{"compound": "BaCu2CoSe4", "space_group": "Ama2", "method": "r²SCAN", "B0 [GPa]": 47}
{"compound": "Co5Pt2", "space_group": "C2/m", "method": "r²SCAN", "Fermi-level DOS projected onto Co 3d orbitals (per eV per Co atom)": 0.85, "Fermi-level DOS projected onto Pt 5d orbitals (per eV per Pt atom)": 0.31}
{"compound": "RbInO2", "space_group": "R-3m", "method": "r²SCAN", "calculated direct band gap [eV]": 2.95}
{"compound": "Cs3RhCl7", "space_group": "P4/mbm", "method": "r2SCAN+rVV10", "electric field gradient (EFG) Vzz at rhodium nuclei [×10²¹ V/m²]": -22.2, "rhodium electric field gradient (EFG) asymmetry parameter": 0.00}
{"compound": "Tl2AgInF6", "space_group": "Fm-3m", "method": "r2SCAN+SOC", "valence-band spin splitting [meV]": 0.00, "valence-band spin-splitting coefficient α [eV Å]": 0.00, "conduction-band spin splitting [meV]": 0.00, "linear spin-splitting coefficient of the conduction band [eV Å]": 0.00}
{"compound": "VWCr3", "space_group": "Cmcm", "method": "r²SCAN", "DOS at the Fermi level [per eV per atom]": 0.39}
{"compound": "C6H11NO", "space_group": "C2/c", "method": "r2SCAN+rVV10", "electron mass 32° off the ab-plane normal [m_0]": 1.2, "electron effective mass along [010] [m_0]": 3.1, "effective electron mass at 32° to the a direction [m_0]": 3.2}
{"compound": "CaRuIn4", "space_group": "Pmma", "method": "r²SCAN", "bulk resistivity times mean free path along the axis where the product is largest [×10⁻¹⁶ Ω m²]": 32.6}